| formula | space group | system | theory | result | measured |
|---|---|---|---|---|---|
| TaNbCN | Imm2 | - | r2SCAN | density 11.19 g/cm³; mean distance to the nearest neighbour 2.230 Å; lattice constant a 2.908 Å; lattice constant b 2.915 Å; lattice constant c 10.51 Å; mean distance from the Nb site to its 6 nearest neighbours 2.272 Å | - |
| Pt3Cd | Pm-3m | +0.8% biaxial strain in the (001) plane | r2SCAN | density 17.97 g/cm³; mean distance to the nearest neighbour 2.826 Å; shortest distance from Pt to its first shell of neighbours 2.826 Å; longest distance from Pt to its first shell of neighbours 2.854 Å; strain normal to the (001) plane -1.137 % | - |
| LiTiRuBi | #216 | - | r2SCAN | density 9.360 g/cm³; mean distance to the nearest neighbour 2.760 Å; lattice constant a 6.374 Å; mean distance from the Bi site to its 8 nearest neighbours 2.760 Å | - |
| Mg₂Si₂Bi₃Sb | #5 | - | PBEsol | density 5.535 g/cm³; mean distance to the nearest neighbour 2.676 Å; lattice constant a 13.61 Å; lattice constant b 6.577 Å; lattice constant c 6.489 Å; β of the conventional cell 118.1 ° | - |
| TaRhNi4 | F-43m | +0.75% biaxial strain in the (001) plane | r2SCAN | density 11.95 g/cm³; mean distance to the nearest neighbour 2.453 Å; shortest distance from Rh to its first shell of neighbours 2.719 Å; longest distance from Rh to its first shell of neighbours 2.861 Å; strain normal to the (001) plane -0.629 % | - |
| CaMgZn₂Al | #119 | - | r2SCAN | density 3.582 g/cm³; lattice constant a 4.283 Å; mean distance from the Zn site to its 5 nearest neighbours 2.620 Å | - |
| ordered Cd₀.₂₅Hg₀.₅Zn₀.₂₅S₀.₇₅Se₀.₂₅ | #6 | - | HSE06 | density 6.256 g/cm³; mean distance to the nearest neighbour 2.473 Å; lattice constant a 6.755 Å; lattice constant b 4.116 Å; lattice constant c 7.200 Å; β of the conventional cell 90.40 ° | - |
| ZnAl₂O₄ spinel | - | under uniaxial strain of -0.75% in the [110] direction | HSE06 | density 4.632 g/cm³; mean distance to the nearest neighbour 1.913 Å; shortest distance from Al to its first shell of neighbours 1.906 Å; longest distance from Al to its first shell of neighbours 1.915 Å; mean transverse strain 0.200 % | unstrained ZnAl2O4 (gahnite, Fd-3m): density = 4.6 g/cm³ (single crystal) |
| Na₂SnZrSeS₃ | #6 | - | r2SCAN | density 3.932 g/cm³; mean distance to the nearest neighbour 2.698 Å; lattice constant a 6.958 Å; lattice constant b 3.919 Å; lattice constant c 7.063 Å; β of the conventional cell 109.1 ° | - |
| ordered Na₀.₅Li₀.₅CsS | #12 | - | PBEsol | density 3.087 g/cm³; mean distance to the nearest neighbour 2.699 Å; lattice constant a 8.194 Å; lattice constant b 6.888 Å; lattice constant c 6.876 Å; β of the conventional cell 93.81 ° | - |
| SnHf₄O₉ | #5 | - | r2SCAN | density 7.253 g/cm³; mean distance to the nearest neighbour 1.986 Å; lattice constant a 8.127 Å; lattice constant b 11.83 Å; lattice constant c 5.399 Å; β of the conventional cell 120.5 ° | - |
| Rb₂LiBi | #63 | - | HSE06 | density 3.857 g/cm³; mean distance to the nearest neighbour 3.272 Å; lattice constant a 11.26 Å; lattice constant b 8.927 Å; lattice constant c 6.628 Å; mean distance from the Li site to its 2 nearest neighbours 2.752 Å | - |